Computed values

compound, space group, case, functional, remark, result
monoclinic Sn2Ge2SeS2Te, No. 6, "ε_[001] = -1.6%, uniaxial", LDA, "doubtful: the k-points may have missed a band edge, or a crossing of bands", direction-averaged hole mass m_h (harmonic mean) 0.512 m_0
trigonal Li2ZrF6, No. 162, +0.5% equibiaxial strain in (0001), LDA, doubtful, direction-averaged hole mass m_h (harmonic mean) 2.117 m_0
tetragonal CsPbBr2Cl, No. 123, -, PBEsol, -, direction-averaged hole mass m_h (harmonic mean) 0.148 m_0
Cs2TiCl6, Fm-3m, at 3 GPa, PBE, doubtful, direction-averaged hole mass m_h (harmonic mean) 1.662 m_0
rhombohedral ZrSiC2, No. 160, -, LAK, -, direction-averaged hole mass m_h (harmonic mean) 0.824 m_0
cubic perovskite SnTiO3, -, -, mBJ, -, direction-averaged hole mass m_h (harmonic mean) 0.441 m_0
orthorhombic GaAl4P5, No. 44, "ε_[010] = +0.5%, uniaxial", LDA, -, direction-averaged hole mass m_h (harmonic mean) 0.306 m_0
tetragonal GeTiO4, No. 113, -, GLLB-SC, doubtful: the differences between the cells may be largely numerical noise or rounding, direction-averaged hole mass m_h (harmonic mean) 3.435 m_0
rhombohedral MgPbS2, No. 160, -, WC, -, direction-averaged hole mass m_h (harmonic mean) 0.742 m_0
Mg3CdGe4O8, Pm, -, r2SCAN, doubtful, direction-averaged hole mass m_h (harmonic mean) 1.901 m_0
cubic MgPb2TeO6, -, -, AM05, doubtful, direction-averaged hole mass m_h (harmonic mean) 1.512 m_0
BaCaTi2O6, Amm2, -0.5% biaxial strain in the (001) plane, LDA, -, direction-averaged hole mass m_h (harmonic mean) 1.283 m_0
Pb2HfTiO6, Fm-3m, -2.4% uniaxial strain along [110], PBEsol, -, direction-averaged hole mass m_h (harmonic mean) 0.433 m_0; strain energy 4.094 meV per atom; uniaxial stress (tension positive) -4.623 GPa
orthorhombic BaSrZrTiO6, No. 25, "ε_[001] = +1.5%, uniaxial", vdW-DF-C09, doubtful, direction-averaged hole mass m_h (harmonic mean) 1.235 m_0
InAl5As6, P3m1, +2.4% shear strain between [1-100] and [11-20], MS2, -, direction-averaged hole mass m_h (harmonic mean) 0.291 m_0
hexagonal K6AuCuO2, No. 187, -, PBE+D3(BJ), doubtful, direction-averaged hole mass m_h (harmonic mean) 3.312 m_0